[r2SCAN meta-GGA] Ti5ON4 [C2/m, No. 12]: formation energy = -2.10 eV per atom
[r2SCAN meta-GGA] Cu3AgP8 (copper silver phosphide) [P2_1/c, No. 14]: density = 4.54 g/cm³, energy above competing phases = 16 meV/atom, cohesive energy = 3.61 eV/atom
[r2SCAN+U] PbV4O9 (lead vanadium oxide) [P4/n, No. 85], temperature: 300: share of the heat-carrying phonons' scattering that is by four-phonon collisions at 300 K by the Boltzmann equation in r2SCAN+U = 8.7 %, free path beyond which half of the heat is carried at 300 K by the Boltzmann equation in r2SCAN+U = 30.1 nm
[r2SCAN meta-GGA] calcium peroxide [C2/c, No. 15]: magnetic moment = 0.00 μB per atom
[r2SCAN meta-GGA] Ba3LaAlGeO8 [P2_1, No. 4]: density = 5.77 g/cm³, energy above competing phases = 12 meV/atom, cohesive energy = 5.93 eV/atom
[r2SCAN meta-GGA] Sc6AlB8O3 [P-3m1, No. 164], (0001) slab: work function = 4.70 eV
[r2SCAN meta-GGA] InNbO2F [P4mm, No. 99]: density = 6.05 g/cm³, cohesive energy = 5.26 eV/atom, states at Fermi level = 0.20 per eV per atom
[r2SCAN+rVV10] gallium antimonate [P-42_1m, No. 113], (110) slab: ionization energy = 8.06 eV
[r2SCAN meta-GGA] Al3BC [P6_3cm, No. 185]: magnetic moment = 0.00 μB per atom
[r2SCAN, quasi-harmonic to first order] Re2Al3Si (rhenium aluminum silicide) [P4mm, No. 99]: mean linear thermal expansion at 300 K by r2SCAN = 7.1 10⁻⁶/K, mean linear thermal expansion from 300 to 1000 K by r2SCAN = 7.8 10⁻⁶/K, mean Grüneisen parameter at 300 K by r2SCAN = 1.62, thermal pressure coefficient at 300 K by r2SCAN = 4.28 MPa/K
[r2SCAN meta-GGA] AgZn3 intermetallic [Pmm2, No. 25], (010) slab: surface energy = 0.92 J/m²
[r2SCAN+rVV10] Ba2MgTaO6 (barium magnesium tantalum oxide) [Fm-3m, No. 225]: density = 7.02 g/cm³, energy above competing phases = 77 meV/atom, cohesive energy = 6.26 eV/atom, states at Fermi level = 0.48 per eV per atom
[r2SCAN meta-GGA] SiC4 [Pn-3m, No. 224]: volume = 17.6 Å³ per atom
[r2SCAN meta-GGA] MgGa2O4 [Pnma]: density = 5.72 g/cm³, energy above competing phases = 125 meV/atom, cohesive energy = 4.95 eV/atom; vs observed: MgGa2O4 (spinel, Fd-3m): density = 5.298 g/cm³ (X-ray density)
[r2SCAN meta-GGA] Li4C4Bi [R-3m]: phonon-limited resistivity at 300 K = 19.6 μΩ cm
[r2SCAN+U] MoBO4 [I4_1/amd, No. 141]: calculated band gap = 1.84 eV
[r2SCAN meta-GGA] Cd2Zn3In2Ga3As5S5 [Pmm2, No. 25]: calculated least direct gap = 0.51 eV
[r2SCAN meta-GGA] Sc3BN [Imm2, No. 44]: shear modulus = 67 GPa, Young's modulus = 165 GPa
[r2SCAN meta-GGA] NaNiVO4 (sodium nickel vanadium oxide) [R-3, No. 148]: magnetic moment = 0.00 μB per atom
[r2SCAN meta-GGA] CsNi3ScHf2Te6 [P31m, No. 157]: shear modulus = 12 GPa, Young's modulus = 32 GPa
[r2SCAN meta-GGA] Sc4O3 (scandium oxide) [Pm-3m, No. 221]: shear modulus = 62 GPa, Young's modulus = 163 GPa
[an optimally tuned hybrid (PBE-based)] La3Sc2Al3O12 (lanthanum scandium aluminum oxide) [Ia-3d, No. 230]: tuned share of exact exchange at short range = 29.0 %, spread of the Wannier function that it's tuned on = 1.28 Å²
[r2SCAN meta-GGA] BeGaBO4 [R-3, No. 148], (11-20) slab: surface energy = 0.98 J/m²
[DFT (PBEsol)] Mo3Re4Al intermetallic [Im-3m, No. 229], (211) slab: surface energy = 3.29 J/m²